Computed values

At the r2SCAN level, La2MgMnO6 [P21/c] shows a calculated band gap of 2.96 eV.
At the HSE06 level, Li2Pt(OH)6 [P-31m] shows a calculated band gap of 4.53 eV.